Computed values

Calculations on La4AsSe3 in #139 with r2SCAN+rVV10 yield an enthalpy of formation of -2.2 eV atom⁻¹.
With DFT-r2SCAN, we obtain for CaMnRhGe2 in I-4m2 a Mn 3d orbital occupancy per atom of 5.6, a mean energy of the filled manganese 3d states measured from the Fermi level of -2.87 eV, a Rh 4d orbital occupancy per atom of 8.5, a mean energy of the filled rhodium 4d states measured from the Fermi level of -2.69 eV, a Ge 4s orbital occupancy per atom of 1.5 and a mean energy of the filled germanium 4s states measured from the Fermi level of -9.05 eV.
Calculations on AgAu3Ga in #11 with DFT-r2SCAN yield a shortest Au–Ga bond length of 2.64 Å and a shortest Ag–Ga bond length of 2.78 Å.
With r2SCAN + spin-orbit coupling, we obtain for Cu3VTe3S in #160 an energy separation of the spin-split valence bands of 11 meV, a VB spin-splitting coefficient α of 0.33 eV Å, a conduction-band spin splitting of 0.00 meV and a spin-splitting coefficient α for conduction electrons of 0.06 eV Å.